Calculated properties

- Sr2TaSnO6 (P4/mmm), at 5 GPa: r2SCAN density of electronic states g(E) within roughly 0.2 eV on either side of the Fermi level 0.233 states/eV per atom
- WC-type MoP: PBEsol density of electronic states g(E) within roughly 0.2 eV on either side of the Fermi level 0.385 states/eV per atom, Fermi velocity averaged over the Fermi surface 6.291 10⁵ m/s
- AgBiVO4 (P4322): PBE+U total magnetic moment per atom 0.1 μB/atom
- tetragonal BiNa (P4/mmm), at 0.5 GPa: PBEsol (remark: without LO-TO splitting) highest phonon wavenumber at q = 0 (without LO–TO splitting) 167 1/cm